Computed values

* hexagonal TiPbN2 (No. 187): LDA net spin moment 0.1 Bohr magnetons per atom
* Ru2FeSn (Fm-3m): WC net spin moment 1.0 Bohr magnetons per atom; vs lab value: saturation moment per atom = 0.825 μB (Heusler, 77 K, in a field of 7 kOe)
* LiAg2VO4 (Pmn21): PBE+U net spin moment 0.0 Bohr magnetons per atom
* monoclinic Mn2CuAgAs2 (No. 6), +0.75% [100] uniaxial strain: LDA net spin moment 0.0 Bohr magnetons per atom
* orthorhombic VTiO4 (No. 65), (010) in-plane biaxial strain of +1%, no out-of-plane cell relaxation: PBEsol+U net spin moment 0.2 Bohr magnetons per atom
* monoclinic Cr5Fe2Na5O12 (No. 5): PBE+U net spin moment 0.1 Bohr magnetons per atom
* orthorhombic VBiAs2Br2 (No. 25): AM05 net spin moment 0.0 Bohr magnetons per atom
* orthorhombic vanadium dioxide (No. 74), ferromagnetic (010) sheets with alternating magnetization: PBEsol net spin moment 0.0 Bohr magnetons per atom
* orthorhombic Ni5Pt3CoFe3 (No. 25), (001)-plane biaxial strain: -2.25%: r2SCAN net spin moment 1.4 Bohr magnetons per atom
* LaBi2TiO6 (P3m1): LDA+U net spin moment 0.1 Bohr magnetons per atom
* tetragonal MnAu4O4 (No. 121), +1.5% strain along the [001] axis, no transverse cell relaxation: PBE net spin moment 0.1 Bohr magnetons per atom
* tetragonal In2Mn3Re3C2 (No. 99): PBEsol (remark: not the ground state) net spin moment 0.6 Bohr magnetons per atom
* tetragonal PdFe2Ru (No. 123), at 2 GPa: PBE (remark: doubtful) net spin moment 0.0 Bohr magnetons per atom
* rhombohedral Co2SrRb2F8 (No. 166): PBE+U net spin moment 0.5 Bohr magnetons per atom
* tetragonal Co5Mn2BeC2 (No. 127): PBE net spin moment 0.9 Bohr magnetons per atom
* monoclinic FeCuSrO3 (No. 10): PBEsol net spin moment 0.5 Bohr magnetons per atom